Calculated properties

When an O atom (bonded to 2 Ga and 1 Zn; 3.08 Å from the defect) at an O vacancy (charge 0; the missing O was bonded to 2 In and 1 Ga; nearest metals In at 1.7 Å, Ga at 1.7 Å, In at 1.8 Å, Zn at 3.4 Å and In at 3.8 Å) in a-InGaZnO<sub>4</sub> (low density, 4.75 g/cc) is calculated with HSE06 on r²SCAN geometries (remark: such values missed their lab check; a learned potential made the glass), the electric quadrupole coupling constant C_Q of the O-17 nucleus is 5.24 MHz.